First-principles data

[DFT (r2SCAN)] In4Al3P5Sb2 [Cm], S substituting for Sb (next to 3 Al and 1 In), 1 in 4: a = 17.91 Å, lattice parameter b = 4.140 Å, cell parameter along the c axis = 10.25 Å, ⟨d_NN⟩ (dopant site, 4-fold coordination) = 2.546 Å, relative change in volume per atom = -2.028 %